formula & space group & system & method & remark & substitutional energy [eV] \\
\hline
mercury zinc telluride Hg$_3$Zn$_2$Te$_5$ & #8 & bismuth atom occupying a tellurium lattice site (site 4 of 5), site fraction 1/15 & SOGGA & doubtful: it includes the strain energy of another functional's geometry & 1.37 \\